{"compound": "tetragonal As4PSn5", "space_group": "I4/mmm, no. 139", "method": "DFT (r2SCAN)", "unscreened Drude plasma frequency ħω_p [eV]": 8.40, "lowest of the three principal unscreened plasma energies [eV]": 7.90, "lowest plasmon excitation energy [eV]": 16.10, "plasmonic quality factor −ε_1/ε_2 at 633 nm": 0.18, "solar absorptance α_s (opaque) [%]": 26, "visible light transmission (VLT) through a 10 nm film [%]": 9}
{"compound": "tetragonal CInIrLa2", "space_group": "P4/mmm, no. 123", "method": "DFT (r2SCAN)", "unscreened Drude plasma frequency ħω_p [eV]": 4.66, "lowest of the three principal unscreened plasma energies [eV]": 4.37, "lowest plasmon excitation energy [eV]": 7.74, "plasmonic quality factor −ε_1/ε_2 at 633 nm": 0.48, "solar absorptance α_s (opaque) [%]": 41, "visible light transmission (VLT) through a 10 nm film [%]": 35}
{"compound": "cubic CaMg3", "space_group": "Fm-3m, no. 225", "method": "DFT (r2SCAN)", "unscreened Drude plasma frequency ħω_p [eV]": 5.05, "lowest plasmon excitation energy [eV]": 10.35, "plasmonic quality factor −ε_1/ε_2 at 633 nm": 0.93, "solar absorptance α_s (opaque) [%]": 27, "visible light transmission (VLT) through a 10 nm film [%]": 26, "average interband contribution to Im(ε) in the 800–2500 nm range": 39}
{"compound": "tetragonal Al3NiSc4", "space_group": "P4/mmm, no. 123", "method": "DFT (r2SCAN)", "unscreened Drude plasma frequency ħω_p [eV]": 3.45, "lowest of the three principal unscreened plasma energies [eV]": 3.02, "lowest plasmon excitation energy [eV]": 14.41, "plasmonic quality factor −ε_1/ε_2 at 633 nm": 0.02, "solar absorptance α_s (opaque) [%]": 45, "visible light transmission (VLT) through a 10 nm film [%]": 23}